4H-SiC (P63mc) with Mn on 6.25% of the C sites (3.0×10²¹ cm⁻³), periodic array of neutral dopants, site beside 4 Si (hexagonal), at the undoped r2SCAN lattice, site symmetry m, no spin-orbit coupling by DFT (r2SCAN) (remark: not checked against measurements; another form is close in energy, and other methods may prefer it) => theoretical centroid of the lowest minority-spin in-gap impurity band above the VBM 0.13 eV, theoretical bottom of the lowest minority-spin impurity band in the gap, above the valence band edge -0.29 eV, theoretical minority-spin lowest impurity band in the gap, top above the valence band maximum 0.40 eV, filling of the lowest minority-spin dopant-induced band in the energy gap 100 %, Mn contribution to the lowest impurity band within the band gap, minority-spin channel 49 %, weight of the lowest minority-spin in-gap impurity band on the atoms neighboring Mn 21 %
P63mc phase of AlN incorporating 3.0×10²¹ Te atoms per cm³ in place of 6.25% of its N atoms, neutral dopants in a periodic supercell, undoped r2SCAN lattice parameters, without SOC by HSE06 on r2SCAN geometries (remark: not checked against measurements; the structure may be peculiar to so small a cell) => theoretical centroid of the lowest minority-spin in-gap impurity band above the VBM 0.23 eV, theoretical bottom of the lowest minority-spin impurity band in the gap, above the valence band edge -0.05 eV, theoretical minority-spin lowest impurity band in the gap, top above the valence band maximum 1.43 eV, filling of the lowest minority-spin dopant-induced band in the energy gap 100 %, Te contribution to the lowest impurity band within the band gap, minority-spin channel 45 %, weight of the lowest minority-spin in-gap impurity band on the atoms neighboring Te 8 %
P63mc phase of GaN incorporating 2.7×10²¹ Sn atoms per cm³ in place of 6.25% of its N atoms, neutral dopants in a periodic supercell, undoped r2SCAN lattice parameters, without SOC by LAK on r2SCAN geometries (remark: not checked against measurements) => theoretical centroid of the lowest minority-spin in-gap impurity band above the VBM 1.13 eV, theoretical bottom of the lowest minority-spin impurity band in the gap, above the valence band edge 0.58 eV, theoretical minority-spin lowest impurity band in the gap, top above the valence band maximum 1.40 eV, filling of the lowest minority-spin dopant-induced band in the energy gap 100 %, Sn contribution to the lowest impurity band within the band gap, minority-spin channel 36 %, weight of the lowest minority-spin in-gap impurity band on the atoms neighboring Sn 31 %